Computed values

Zn3MgO4(010) surface [Cm, no. 8], 6.5 Å thick film
functional: r2SCAN
CBM depth below vacuum: 3.73 eV

tetragonal perovskite barium titanate, V(Ti)^0, 30 atoms/cell
functional: PBE
average outward breathing displacement of the defect's nearest neighbours: 0.232 Å
maximum host-atom displacement: 0.447 Å

NiCoGeSi [Pmc2_1, no. 26]
functional: PBEsol
N(E) within ~0.2 eV of EF: 0.362 states/eV per atom

NbTa5C3N3 [Amm2, no. 38]
functional: PBEsol
N(E) within ~0.4 eV of EF: 0.342 states/eV per atom

chalcopyrite cadmium germanium phosphide(110) surface, 10.1 Å thick film
functional: PBEsol
CBM depth below vacuum: 4.49 eV
measured: CdGeP2 (chalcopyrite, I-42d): electron affinity = 3.98 eV

LiAgS(100) surface [Cmcm, no. 63], 4.5 Å thick film
functional: LDA
mean nearest-neighbor separation: 2.328 Å
film thickness (nucleus to nucleus): 2.746 Å
minimum nearest-neighbour distance: 2.316 Å

NbHfC2(11-20) surface [R-3m, no. 166], 9.7 Å thick film
functional: PBEsol
N(E) within ~0.2 eV of EF: 0.374 states/eV per atom

GeYSbTe4, sheet
functional: LDA
remark: doubtful
ionization potential (IP): 6.19 eV

Ga2Se2Te [R-3m, no. 166]
functional: rev-vdW-DF2
N(E) within ~0.2 eV of EF: 0.302 states/eV per atom

NbTa2C3 [Immm, no. 71]
functional: PET-OMat-S (machine-learned potential)
bulk modulus B0: 307 GPa

Ta2O5 (tantalum pentoxide) [Pmmn, no. 59], (010) surface, 13.0 Å thick film
functional: MACE-MPA-0 (machine-learned potential)
surface formation energy: 0.69 J m⁻²

NbSe2 (niobium diselenide) [P6_3/mmc, no. 194]
functional: LDA
remark: doubtful: it includes the strain energy of another functional's geometry
formation energy per atom: -0.89 eV atom⁻¹

ZrGa3 [I4/mmm]
functional: PBEsol
formation energy per atom: -0.56 eV atom⁻¹

L12 Cu3Pd(111) surface, 8.6 Å thick film
functional: PW91
remark: doubtful: it includes the strain energy of another functional's geometry
surface formation energy: 1.56 J m⁻²

Hf3C2N [C2/m, no. 12]
functional: PBEsol
N(E) within ~0.4 eV of EF: 0.187 states/eV per atom

ferroelectric lithium tantalate(11-20) surface, 7.7 Å thick film
functional: HSE06@PBE
theoretical direct band gap: 4.947 eV
measured: bulk LiTaO3 (R3c): smallest direct gap = 4.9 eV (298 K)